Q: What does LDA give for the (100) surface of LiCuBr2 (space group Pmn21) (6.0 Å film)?
A: The electron affinity χ is 2.74 eV.

Q: What does GGA-PBEsol give for Cl substituting for O (site 3 of 3) in KLaTi2O6 (space group P4/mmm) (8.33% Cl) (remark: doubtful: the moment doesn't fit the electron count, so bands are partly filled on this k-mesh)?
A: The total spin moment per cell is 0.750 μ_B and the maximum local spin moment is 0.167 μ_B.